Calculated properties

## α-cristobalite SiO2(101) with 4.9 single silanols per nm², band of the torsion of OH bonded to Si (one mode per cell) at the reacting site after the step O-H* + HfBr4 → O-HfBr3* + HBr, 1.6 nm² cell
r²SCAN+rVV10 results
remark: not checked against measurements; the product may have lower forms
infrared intensity (per cell, field normal to the surface): 0.7 km/mol